Computed values

## LiSb3O4I2 (Amm2)
DD-RSH-CAM results
calculated lowest direct band-gap energy E_dir: 2.939 eV

## ordered Mg₀.₅Cd₀.₅S (No. 160), [0001] axis strained uniaxially by +1%
WC results
E_strained − E_unstrained: 0.486 meV per atom
uniaxial stress σ (positive in tension): 0.650 GPa

## MgMoN2 (P63/mmc), at 12 GPa
AM05 results
calculated band gap: 0.82 eV

## MgNi₂Al (No. 123), [110] axis strained uniaxially by +2.25%
r²SCAN results
DOS near E_F (about ±0.2 eV): 0.538 states/eV per atom
mean Fermi speed: 4.947 10⁵ m/s
E_strained − E_unstrained: 3.085 meV per atom
uniaxial stress σ (positive in tension): 3.762 GPa